Ga6TeS2Se3, 2D form by DFT (LDA) (remark: doubtful: it includes the strain energy of another functional's geometry) -> enthalpy of mixing from the two-dimensional end members Ga2TeSe and Ga2SSe of the same structure type -10.06 meV atom⁻¹
Ga6Te2SSe3, sheet by HSEsol (remark: doubtful: it includes the strain energy of another functional's geometry) -> enthalpy of mixing from the two-dimensional end members Ga2TeSe and Ga2SSe of the same structure type -10.06 meV atom⁻¹